* Zr2SrBaO6 (Amm2, No. 38): GGA-PBE (remark: doubtful) unit-cell edge length c 8.406 Å
* L10 PtFe(110), 11.4 Å thin film: GGA-PBE (remark: doubtful: it includes the strain energy of another functional's geometry) E_surf 2.16 J m⁻²
* diamond-cubic Ge (Fd-3m), P substituting for Ge, 1 in 32: GGA-PBEsol substitutional energy 0.57 eV
* Pt3VSe8 (P-3m1, No. 164), nanosheet, 1-layer-thick film: PW91 magnetic moment per atom 0.08 μB per atom